{"compound": "interstitially incorporated Pb in amorphous Al₂O₃", "system": "for q = +3, averaged over cells with only the lowest-energy site of each counted", "method": "r2SCAN", "remark": "this method missed its lab check; a learned potential made the glass; charge or spin leaves the guest in some cells", "d_NN of Pb [Å]": 2.24}